## NH adlayer on Al-terminated NiAl(100), surface cell area 1.0 nm²
optB88-vdW//rev-vdW-DF2 results
remark: not checked against measurements; the surface itself rearranges; lies above a mixture of thinner and denser layers in rev-vdW-DF2
mean formation energy per adsorbate at 4.0 per nm², against NH3(g) and H2(g): -1.45 eV